compound  case  method  log10 of the forward rate constant in s⁻¹ at 200 °C  log10 of the forward rate constant in s⁻¹ at 300 °C  log10 of the forward rate constant in s⁻¹ at 400 °C  base-10 logarithm of the per-site reverse rate constant in s⁻¹ at 300 °C and unit coverages
the reaction CH3C(C)CHCC* → CH3C(C)CHC* + C* on Ru(0001) precovered with 11.8 O per nm²  1.02 nm² cell  harmonic transition-state theory on RPBE//rev-vdW-DF2  -6.6  -3.2  -0.8  2.6